DFT results

CdPb3Se4 (Pm-3m) / SCAN (remark: doubtful: it includes the strain energy of another functional's geometry) / E_mix (ref. PbSe and CdSe, both Fm-3m) 40.85 meV per atom